Simulation summary

DFT (r2SCAN) predicts that Cu2PtRuO5 (space group No. 10) (remark: the magnetic order is undecided) has a magnetic moment of 0.1 μB per atom.

DFT (r2SCAN) predicts that Mg4Si (space group No. 47) has a magnetic moment of 0.0 μB per atom.

r²SCAN+rVV10 predicts that BiSi2Se6 (space group C2) has a magnetic moment of 0.0 μB per atom.

DFT (r2SCAN) predicts that ZrWOs (space group No. 74) has a magnetic moment of 0.0 μB per atom.

r²SCAN+rVV10 predicts that beta-Cd3TeO6 has a magnetic moment of 0.0 μB per atom.

DFT (r2SCAN) gives Ge2MoO7 (space group P1) a magnetic moment of 0.0 μB per atom.

r²SCAN+rVV10 predicts that Be4As2S (space group No. 137) has a magnetic moment of 0.0 μB per atom.

DFT (r2SCAN) predicts that CuWO3 (space group No. 189) has a magnetic moment of 0.0 μB per atom.